Calculated properties

CaLa2Sb2 in P4/mbm | r2SCAN+rVV10, from the optical spectrum | plasma energy of the free electrons 1.52 eV
Mn5Co6Al in Cmmm | r2SCAN, from the optical spectrum | plasma energy of the free electrons 2.93 eV
Ti2Se in Pnnm | r2SCAN+rVV10, from the optical spectrum | plasma energy of the free electrons 2.15 eV
B12 Li1 Y1 in Fm-3m | r2SCAN, from the optical spectrum | plasma energy of the free electrons 1.61 eV
Si1 Ta1 Ti1 in Fddd | r2SCAN, from the optical spectrum | plasma energy of the free electrons 3.23 eV
Ga1 Pt3 Sc4 in Im-3m | r2SCAN, from the optical spectrum | plasma energy of the free electrons 5.07 eV
Ni2 Sc7 Te2 in Imm2 | r2SCAN, from the optical spectrum | plasma energy of the free electrons 2.07 eV
Pr3 Sb1 Te2 in Immm, wavelength: 633, thickness: 10 | PBEsol, from the optical spectrum | plasma energy of the free electrons 4.69 eV